formula	case	method	remark	energy difference relative to the AbC AcB stacking configuration [meV per unit cell]	d_int (distance between the layers' facing atomic planes) [Å]
ZrSSe (Se/Zr/S, bottom to top) atop monolayer ZrS₂, AbC BaC stacking	sites labeled bottom to top, uppercase for anions and lowercase for cations, strained to the same lattice parameter	optB86b-vdW	not checked against measurements; sensitive to the choice of valence shells	3.11	3.044